DFT results

Ti$_{5}$Ge$_{3}$ [P6$_{3}$/mcm, hexagonal], substitutional W on the Ti site (WTi) (8-fold site), 1-in-20 replacement
functional: AM05
D(E) averaged from about 0.4 eV below to about 0.4 eV above E$_{F}$: 0.759 states/eV per atom

Y$_{4}$FeZn$_{3}$ [P4/mmm, tetragonal], neutral Zn-on-Y antisite (ZnY) (8-fold site), 32-atom simulation cell
functional: HISS
remark: doubtful: the cells may be in different spin or electronic states, so their differences needn't come from the stated change
D(E) averaged from about 0.4 eV below to about 0.4 eV above E$_{F}$: 0.497 states/eV per atom
DOS spin polarization near E$_{F}$: -0.60 %
total magnetization of the cell: 6.818 μB
largest atomic spin magnetic moment: 2.796 μB